formula  space group  functional  remark  result
Hf3Ni8Zn5  Pm-3m  GGA-PBEsol  -  bulk elastic modulus 172 GPa
SnMoN2  Aem2  r²SCAN+rVV10  -  theoretical density 7.03 g cm⁻³; energy of cohesion 5.04 eV atom⁻¹; N(E_F) 0.23 per eV per atom
Mg2HfAs  P4/nmm, no. 129  r²SCAN+rVV10  -  ΔH_f -0.40 eV atom⁻¹
ScZnPS(01-12) slab  P3m1, no. 156  r²SCAN+rVV10  -  specific surface energy 0.78 J/m²
Mn5S8  C2/m, no. 12  r²SCAN+rVV10  the magnetic order is undecided  magnetic moment per atom 0.69 μ_B/atom
Tm3B49C7  P1  r²SCAN  4f moments left out  magnetic moment per atom 0.00 μ_B/atom
H-phase Ti2AlN(10-11) slab  -  r²SCAN  -  specific surface energy 2.09 J/m²
MnSnS2  Pmn2_1, no. 31  r²SCAN+rVV10  -  V/N 23.1 Å3/atom
SrTiO  P-3m1, no. 164  r²SCAN  -  magnetic moment per atom 0.00 μ_B/atom
Y7B3  P63mc  r²SCAN  -  theoretical density 4.61 g cm⁻³; ΔE vs. competing phases 172 meV per atom; energy of cohesion 4.85 eV atom⁻¹; N(E_F) 0.36 per eV per atom
6H-BaRuO3  P63/mmc  r²SCAN  -  ΔH_f -2.05 eV atom⁻¹
NaHgAs  P-62m, no. 189  r²SCAN+rVV10  -  theoretical band gap 0.00 eV
Cd2AlSbSe2  R3m, no. 160  r²SCAN+rVV10  -  shear modulus G 20 GPa; Young's modulus E 52 GPa
SrIrIn  P4/nmm, no. 129  r²SCAN  -  theoretical density 8.25 g cm⁻³; ΔE vs. competing phases 80 meV per atom; energy of cohesion 4.19 eV atom⁻¹; N(E_F) 0.15 per eV per atom
HfP2Se6  R3  r²SCAN+rVV10  -  magnetic moment per atom 0.00 μ_B/atom
Y3Si6N11  P4bm  r²SCAN  -  shear modulus G 102 GPa; Young's modulus E 251 GPa